Computed values

With HSE06 on r²SCAN geometries, we obtain for a Ga atom (bonded to 4 O; 2.39 Å from the defect) at interstitial H (charge -1; as a hydroxyl; nearest metals Ga at 2.4 Å, Zn at 2.5 Å, Zn at 2.5 Å, Ga at 2.6 Å and Ga at 2.7 Å) in amorphous gallium-zinc oxide (5:1 Ga:Zn) (remark: such values missed their lab check; a learned potential made the glass; metals trap two of the electrons; includes a lasting rearrangement of the glass) a quadrupole interaction constant C_Q of the ⁷¹Ga nucleus of 13.5 MHz. With HSE06 on r²SCAN geometries, we obtain for a Ga atom (neighbours O at 1.82, 1.85, 1.90 and 1.91 Å; nearest metal Ga at 3.02 Å; 2.16 Å from the defect) at an O vacancy (charge +2; the missing O was bonded to 2 Ga and 2 Zn; nearest metals Ga at 2.2 Å, Zn at 2.4 Å, Ga at 2.4 Å, Zn at 2.7 Å and Zn at 2.8 Å) in amorphous gallium-zinc oxide (2:1 Ga:Zn) (remark: such values missed their lab check; a learned potential made the glass) a quadrupole interaction constant C_Q of the ⁷¹Ga nucleus of 29.2 MHz and an EFG asymmetry parameter η of 0.45. Calculations on a Ga atom (bonded to 4 O; to 5 O without the defect; 2.38 Å from the defect) at an O vacancy (charge +2; the missing O was bonded to 2 Ga and 1 Zn; nearest metals Ga at 1.6 Å, Ga at 2.4 Å, Zn at 2.7 Å, Ga at 3.0 Å and Ga at 3.5 Å) in amorphous In-Ga-Zn oxide (In:Ga:Zn = 1:4:1) with HSE06 on r²SCAN geometries (remark: such values missed their lab check; a learned potential made the glass; includes a lasting rearrangement of the glass) yield a quadrupole interaction constant C_Q of the ⁷¹Ga nucleus of -11.8 MHz. Calculations on a Ga atom (bonded to 5 O; 3.60 Å from the defect) at an O vacancy holding one H (charge -1; as H on metal; the missing O was bonded to 2 Ga and 2 Zn; nearest metals Ga at 1.7 Å, Zn at 2.1 Å, Ga at 2.3 Å, Zn at 2.4 Å and Zn at 2.8 Å) in amorphous gallium-zinc oxide (1:1 Ga:Zn) with r2SCAN meta-GGA (remark: such values missed their lab check; a learned potential made the glass; it may ionize in a larger cell; metals trap two of the electrons) yield a quadrupole interaction constant C_Q of the ⁷¹Ga nucleus of -15.7 MHz and an EFG asymmetry parameter η of 0.58. With HSE06 on r²SCAN geometries, we obtain for a Ga atom (bonded to 4 O; 3.96 Å from the defect) at interstitial H (charge -1; as H on metal; nearest metals Zn at 1.6 Å, Ga at 1.7 Å, Ga at 3.2 Å, Ga at 3.5 Å and Zn at 3.6 Å) in amorphous InGaZnO_x (In/Ga/Zn molar ratio 2/3/1) (remark: such values missed their lab check; a learned potential made the glass; usually not the lowest form at this charge) a quadrupole interaction constant C_Q of the ⁷¹Ga nucleus of -16.7 MHz. With r2SCAN meta-GGA, we obtain for a Ga atom (with a share of the trapped electrons; neighbours O at 1.88, 1.94 and 1.94 Å; nearest metal Ga at 2.41 Å; 3.41 Å from the defect) at interstitial H (charge -1; as a hydroxyl; nearest metals Ga at 2.4 Å, Ga at 2.5 Å, Ga at 2.7 Å, Ga at 3.3 Å and Ga at 3.3 Å) in Ga2O3 with an amorphous structure (remark: such values missed their lab check; a learned potential made the glass; metals trap two of the electrons; includes a lasting rearrangement of the glass) a quadrupole interaction constant C_Q of the ⁷¹Ga nucleus of 26.1 MHz and an EFG asymmetry parameter η of 0.76. With r2SCAN meta-GGA, we obtain for a Ga atom (bonded to 5 O; 3.74 Å from the defect) at interstitial H (charge +1; as a hydroxyl; nearest metals In at 2.5 Å, In at 2.5 Å, In at 2.8 Å, In at 3.0 Å and In at 3.1 Å) in amorphous In-Ga oxide (In:Ga = 2:1) (remark: such values missed their lab check; a learned potential made the glass) a quadrupole interaction constant C_Q of the ⁷¹Ga nucleus of 7.8 MHz and an EFG asymmetry parameter η of 0.41. With LAK on r²SCAN geometries, we obtain for a Ga atom (bonded to 4 O at 1.82 to 1.89 Å) (the lower in coupling of 2 such) in amorphous InGaZnO_x (In/Ga/Zn molar ratio 3/1/1) (no defects, quench #8) (remark: such values missed their lab check; a learned potential made the glass) a quadrupole interaction constant C_Q of the ⁷¹Ga nucleus of -18.3 MHz.